rev-vdW-DF2 on r2SCAN+rVV10 geometries gives the reaction Si-O + HBr → Si-Br + H-O of one molecule with one Si-O bond in SiO2 glass (mean over 3 typical bonds) (remark: barely checked against measurements; a learned potential made the glass; probably about 0.2 eV too low, to judge by coupled cluster on molecules; at some sites the attacked bond doesn't fully break) a ΔE‡ (relative to the separated gas molecule and glass) of 1.65 eV and an activation energy relative to the molecule's lowest-energy state next to the bond of 1.62 eV. r2SCAN+rVV10//rev-vdW-DF2 gives the reaction ScBr2* + H* → ScBr* + HBr* on the Al/Sc-terminated Al3Sc(111) surface (remark: the same calculation in rev-vdW-DF2 missed its lab check; no saddle was found on the path) a ΔE_max of the proposed path vs. separately adsorbed reactants of 3.06 eV.